The (001) surface of CV2 (Pbcn) (7.5 Å film) was studied in SevenNet-l3i5 (machine-learned potential), where its γ_surf equals 3.64 J/m².
The (010) surface of BiMoTi₄ (#12) (film 3.4 angstroms in thickness) was studied in HSE06 (remark: doubtful: it includes the strain energy of another functional's geometry), where its γ_surf equals 1.96 J/m².
Within HSE06, the (100) surface of perovskite SrHfS3 (Pnma) (14.1 Å film) is found to have a γ_surf of 0.59 J/m².
The (101) surface of Sn₃La₆O₂ (#139) (film 9.5 angstroms in thickness) was studied in HSE06 (remark: doubtful: it includes the strain energy of another functional's geometry), where its γ_surf equals 0.78 J/m².
The (100) surface of NiIr₂Ca₂ (#71) (film 6.5 angstroms in thickness) was studied in r2SCAN, where its γ_surf equals 1.50 J/m².
Within r2SCAN, the (101) surface of Ga₂V₆C (#139) (film 17.6 angstroms in thickness) is found to have a γ_surf of 2.45 J/m².
The (112̄0) surface of AuLiC₂ (#187) (film 5.6 angstroms in thickness) was studied in PET-OMat-S (machine-learned potential), where its γ_surf equals 0.21 J/m².
The (0001) surface of Al₂Ga₂Co₃ (#166) (film 12.8 angstroms in thickness) was studied in r2SCAN, where its γ_surf equals 1.54 J/m².
Within HISS, the (100) surface of Ni₄Co₃Mo (#139) (film 6.9 angstroms in thickness) (remark: doubtful: it includes the strain energy of another functional's geometry) is found to have a γ_surf of 1.43 J/m².
The (010) surface of CdSiN₂ (#33) (film 13.3 angstroms in thickness) was studied in LDA, where its γ_surf equals 2.12 J/m².
The (100) surface of PtAu3 (I4/mmm) (4.1 Å film) was studied in PET-OMAD-S (machine-learned potential), where its γ_surf equals 1.44 J/m².
Within HSE06, the (11-20) surface of delafossite CuAlO2 (R-3m) (7.1 Å film) is found to have a γ_surf of 1.36 J/m².
Within PBEsol, the (100) surface of ordered Sn₀.₅Ge₀.₅Te (#43) (film 10.8 angstroms in thickness) is found to have a γ_surf of 0.40 J/m².
Within PBEsol, the (001) surface of GaRh₆Sc₅ (#71) (film 20.0 angstroms in thickness) is found to have a γ_surf of 1.91 J/m².
The (010) surface of LiSbS (P21/m) (15.2 Å film) was studied in N12 (remark: doubtful: the cells may differ in a second way, such as a distortion that only some of them made, so their differences needn't come from the stated change), where its γ_surf equals 0.39 J/m².
Within r2SCAN+SOC, the (010) surface of ZnHg₄CdS₆ (#8) (film 12.2 angstroms in thickness) (remark: doubtful: it includes the strain energy of another functional's geometry) is found to have a γ_surf of 0.25 J/m².
The (112̄0) surface of CoIrLaO₆ (#149) (film 5.0 angstroms in thickness) was studied in r2SCAN, where its γ_surf equals 1.03 J/m².
Within r2SCAN, the (100) surface of CoZrSi (#62) (film 9.6 angstroms in thickness) is found to have a γ_surf of 2.40 J/m².
The (001) surface of CoGeTe (#61) (film 16.5 angstroms in thickness) was studied in WC (remark: doubtful: it includes the strain energy of another functional's geometry), where its γ_surf equals 1.06 J/m².
Within PET-MAD-S 1.6 (machine-learned potential), the (11-20) surface of InAl2PSb2 (P3m1) (8.5 Å film) is found to have a γ_surf of 0.49 J/m².
Within PBEsol, the (100) surface of ordered Mg₀.₂Cd₀.₈S₀.₆Te₀.₄ (#119) (film 4.3 angstroms in thickness) is found to have a γ_surf of 0.31 J/m².
Within EAM (force field), the (001) surface of CuAu₂ (#139) (film 16.5 angstroms in thickness) is found to have a γ_surf of 1.15 J/m².
Within vdW-DF3-opt2, the (100) surface of Ba₂HgAsBi (#36) (film 9.5 angstroms in thickness) (remark: doubtful: it includes the strain energy of another functional's geometry) is found to have a γ_surf of 0.68 J/m².
Within optB88-vdW, the (110) surface of W₃Ta₅ (#123) (film 9.1 angstroms in thickness) (remark: doubtful: it includes the strain energy of another functional's geometry) is found to have a γ_surf of 2.94 J/m².